Calculated properties

When CoNiSi<sub>2</sub> (space group No. 31) (-1.5% biaxial strain in the (100) plane, other dimensions held) is calculated with GGA-PBE (remark: doubtful), the energy relative to the unstrained cell is 7.057 meV/atom.

When CuAu-ordered Ga<sub>2</sub>SbAs (space group No. 115) (+0.5% biaxial strain in the (001) plane) is calculated with PET-OMat-S (machine-learned potential), the energy relative to the unstrained cell is 0.362 meV/atom and the mean in-plane stress, positive in tension is 0.428 GPa.

When YSeH (space group No. 187) (+2.4% uniaxial strain along [11-20], other dimensions held) is calculated with PET-OMAD-S+D3(BJ) (machine-learned potential), the energy relative to the unstrained cell is 4.990 meV/atom and the uniaxial stress, positive in tension is 4.107 GPa.

We ran GGA-PBE on W<sub>3</sub>MoO<sub>12</sub> (space group No. 47) (+1% uniaxial strain along [100], other dimensions held) and found that its energy relative to the unstrained cell is 2.398 meV/atom and its uniaxial stress, positive in tension is 5.604 GPa.

When Bi<sub>2</sub>Te (space group No. 164) (+1.5% biaxial strain in the (0001) plane, other dimensions held) is calculated with LDA, the energy relative to the unstrained cell is 4.475 meV/atom and the mean in-plane stress, positive in tension is 1.356 GPa.

We ran PET-MAD-S 1.6 (machine-learned potential) on Pd<sub>3</sub>Ag<sub>3</sub>Sn<sub>2</sub> (space group No. 25) (-2.4% biaxial strain in the (100) plane) and found that its energy relative to the unstrained cell is 10.60 meV/atom and its mean in-plane stress, positive in tension is -4.359 GPa.

We ran GGA-PBEsol on Cs<sub>2</sub>RbI<sub>3</sub> (space group No. 139) (+1.5% uniaxial strain along [001]) and found that its energy relative to the unstrained cell is 0.840 meV/atom and its uniaxial stress, positive in tension is 0.334 GPa.

We ran rigid-ion Morse (force field) on MgZn<sub>7</sub>O<sub>8</sub> (space group No. 156) (-1% biaxial strain in the (0001) plane) and found that its energy relative to the unstrained cell is 1.377 meV/atom and its mean in-plane stress, positive in tension is -1.925 GPa.

We ran GGA-PBEsol on Al<sub>5</sub>GaN<sub>6</sub> (space group No. 157) (-4.5% uniaxial strain along [0001], other dimensions held) and found that its energy relative to the unstrained cell is 24.81 meV/atom and its uniaxial stress, positive in tension is -16.28 GPa.

When hexagonal GST (+3.6% shear strain between [11-20] and [0001]) is calculated with rev-vdW-DF2, the energy relative to the unstrained cell is 3.698 meV/atom and the shear stress is 1.014 GPa.

When SnO (space group Pmn21) (-0.5% biaxial strain in the (010) plane) is calculated with PBE+D3(BJ), the energy relative to the unstrained cell is 0.348 meV/atom and the mean in-plane stress, positive in tension is -0.377 GPa.

When YLuSi<sub>2</sub>O<sub>7</sub> (space group No. 5) (+1.5% uniaxial strain along [010]) is calculated with GGA-PBEsol, the energy relative to the unstrained cell is 0.900 meV/atom and the uniaxial stress, positive in tension is 1.684 GPa.